According to r²SCAN+SOC, Cs1 Na2 Rb1 Se1 Te1 (P4mm) has an atomic volume of 35.7 Å3/atom.
At the PET-OMat-S (machine-learned potential) level, InAl2NAs2 (Cm) shows a frequency of the lowest Γ-point optical mode (negative values denote imaginary frequencies) of 66.81 1/cm.